Computed values

C16H15FO4 (P-1) / r2SCAN+rVV10 / mean electron effective mass: 10.00 electron masses
YZr2As3 (Immm) / r²SCAN / formation energy: -1.4 eV per atom
BaMnO3 (P-6m2) / r2SCAN+U / net magnetic moment: 0.0 μB per atom
MnCo3 (Immm) / r²SCAN / formation energy: -0.1 eV per atom
SrCu2 (C2/m) / r²SCAN / volume: 22 Å³ per atom
Co2Sc3B2N3 (I4/mmm) / r²SCAN / mean Bader charge (Co): -0.17 e / mean Bader charge (Sc): 1.86 e / mean Bader charge (B): 0.40 e / mean Bader charge (N): -2.02 e
C18H16FNO2S2 (P-1) / r2SCAN+rVV10 / electron density of states mass: 13 m_e / effective density of conduction states at 300 K: 1.2e+21 per cm³ / distance to the next conduction band: 0.02 eV / hole mass: 5.7 m_e / hole density of states mass: 5.7 m_e / effective density of valence states at 300 K: 3.4e+20 per cm³
Sc3HfAg2 (P4/mmm) / r²SCAN / volume: 21 Å³ per atom